Computed values

DFT (PBEsol) predicts that Al/Ta co-substituted rutile TiO₂ (1 Al and 1 Ta per 8 f.u., each replacing one Ti) (lowest-energy configuration found, (001) film under 0% biaxial strain, space group Cm) (remark: not checked against measurements) has a strain energy relative to the stress-free cell of 0.0 meV per formula unit and a mean in-plane stress (positive if tensile) of 0.0 GPa.

DFT (PBEsol) gives the perovskite modification of SrTiO₃ ((001) film clamped to the lattice of SrNbO3, space group Ima2) (remark: not checked against measurements) a strain energy relative to the stress-free cell of 63.7 meV per formula unit, a mean in-plane stress (positive if tensile) of 5.4 GPa and an imposed biaxial strain (positive if tensile) of 2.99 %.

DFT-LDA predicts that the perovskite modification of SrHfO₃ (coherent (110) layer, biaxial misfit strain um = +2%, Pnma phase) (remark: not checked against measurements) has a strain energy relative to the stress-free cell of 42.8 meV per formula unit and a mean in-plane stress (positive if tensile) of 5.4 GPa.

r2SCAN+rVV10 predicts that Y-doped rutile TiO₂ with 2 Y replacing Ti and 1 O vacancy per 8 formula units (lowest-energy configuration found, (001) film under -2% biaxial strain, space group Imm2) (remark: not checked against measurements) has a strain energy relative to the stress-free cell of 22.3 meV per formula unit and a mean in-plane stress (positive if tensile) of -5.3 GPa.

DFT-LDA predicts that TiO₂:Ge (rutile, 1 Ge_Ti in 8 f.u.) (P1̄ phase under (101) epitaxial strain to match IrO₂) (remark: not checked against measurements) has a strain energy relative to the stress-free cell of 5.2 meV per formula unit, a mean in-plane stress (positive if tensile) of -1.5 GPa, a strain imposed on the film's plane through the basal lattice constant (positive if tensile) of -2.05 % and a strain imposed on the film's plane through lattice constant c (positive if tensile) of 7.67 %.

DFT-LDA gives perovskite SrTiO3 with 4 Ca for Sr in 8 formula units (one quasi-random cell, (110) film at 0% biaxial strain, space group Pm) (remark: not checked against measurements; the perovskite cell's tilts and polarity may come from its cation order; for one orientation of the dopants) a strain energy relative to the stress-free cell of 1.2 meV per formula unit.

DFT (PBEsol) predicts that RP Ca₃Hf₂O₇ ((001) film at +2% biaxial strain, space group Cmc21) (remark: not checked against measurements) has a strain energy relative to the stress-free cell of 133.3 meV per formula unit and a mean in-plane stress (positive if tensile) of 5.4 GPa.

DFT-LDA predicts that RP Sr₃Ti₂O₇ ((001) film clamped to the lattice of SrMoO3, space group Cmc21) (remark: not checked against measurements; functionals give different space groups) has a strain energy relative to the stress-free cell of 94.4 meV per formula unit, a mean in-plane stress (positive if tensile) of 5.0 GPa and an imposed biaxial strain (positive if tensile) of 1.80 %.

DFT-LDA gives TiO₂:Si (rutile, 1 Si_Ti in 8 f.u.) ((101) layer lattice-matched to SnO₂ by in-plane strain, P1 symmetry) (remark: not checked against measurements) a strain energy relative to the stress-free cell of 162.2 meV per formula unit, a mean in-plane stress (positive if tensile) of 11.8 GPa, a strain imposed on the film's plane through the basal lattice constant (positive if tensile) of 4.84 % and a strain imposed on the film's plane through lattice constant c (positive if tensile) of 10.27 %.

r2SCAN+rVV10 gives Al/Ta co-substituted rutile TiO₂ (1 Al and 1 Ta per 8 f.u., each replacing one Ti) (most stable configuration found, (110)-oriented film coherently strained on RuO₂, Cm symmetry) (remark: not checked against measurements; for one orientation of the dopants) a strain energy relative to the stress-free cell of 86.4 meV per formula unit, a mean in-plane stress (positive if tensile) of 6.3 GPa, a strain imposed on the film's plane through the basal lattice constant (positive if tensile) of -2.50 % and a strain imposed on the film's plane through lattice constant c (positive if tensile) of 5.04 %.

r2SCAN+rVV10 predicts that rutile TiO₂ with 1 Al_Ti and 1 H_i per 8-f.u. cell (coherent epitaxial (101) film on MoO₂, most stable of the arrangements tested, P1 structure) (remark: not checked against measurements; for one orientation of the dopants) has a strain energy relative to the stress-free cell of 101.1 meV per formula unit, a mean in-plane stress (positive if tensile) of 10.3 GPa, a strain imposed on the film's plane through the basal lattice constant (positive if tensile) of 5.88 % and a strain imposed on the film's plane through lattice constant c (positive if tensile) of -5.50 %.

DFT-LDA predicts that the anatase phase of TiO₂ (pseudomorphic (001) layer, equibiaxial strain +0.5%, crystal symmetry I41/amd) (remark: not checked against measurements) has a strain energy relative to the stress-free cell of 1.6 meV per formula unit and a mean in-plane stress (positive if tensile) of 1.5 GPa.

r2SCAN+rVV10 gives the perovskite modification of CaZrO₃ ((001) film, +3% epitaxial strain, Cc phase) (remark: not checked against measurements) a strain energy relative to the stress-free cell of 140.7 meV per formula unit and a mean in-plane stress (positive if tensile) of 5.9 GPa.

DFT (PBEsol) predicts that perovskite SrTiO3 with 1 Hf for Ti in 4 formula units ((001) film clamped to the lattice of LaNiO3, space group P4) (remark: not checked against measurements; for one orientation of the dopants) has a strain energy relative to the stress-free cell of 115.1 meV per formula unit, a mean in-plane stress (positive if tensile) of -10.1 GPa and an imposed biaxial strain (positive if tensile) of -3.71 %.

DFT (PBEsol) gives perovskite SrTiO3 with 1 Ba for Sr in 4 formula units ((111) film at -2% biaxial strain, space group Pm) (remark: not checked against measurements; for one orientation of the dopants) a strain energy relative to the stress-free cell of 52.6 meV per formula unit and a mean in-plane stress (positive if tensile) of -7.4 GPa.

DFT-LDA gives a cell of 16 MgO formula units in the NaCl structure with 1 Be substituting for Mg ((001) film coherently strained to VN, space group Cm) (remark: not checked against measurements) a strain energy relative to the stress-free cell of 24.1 meV per formula unit, a mean in-plane stress (positive if tensile) of -9.3 GPa and an imposed biaxial strain (positive if tensile) of -2.45 %.